r2SCAN+U gives Mn1 Nb1 O6 Ta1 (space group P2$_{1}$2$_{1}$2, No. 18) a B/G of 2.22, a compressional wave velocity of 6.01 km/s, a transverse wave speed c$_{T}$ of 3.19 km/s, an average speed of sound of 3.56 km/s, a Debye temperature of 466 K and a κ$_{ph}$,min of 1.3 W m⁻¹ K⁻¹. r²SCAN predicts that Cu3 Pd7 (space group C2/m, No. 12) (remark: metallic, and in good metals electrons carry most of the heat) has a B/G of 3.39, a compressional wave velocity of 4.73 km/s, a transverse wave speed c$_{T}$ of 2.18 km/s, an average speed of sound of 2.45 km/s, a Debye temperature of 303 K and a κ$_{ph}$,min of 0.87 W m⁻¹ K⁻¹.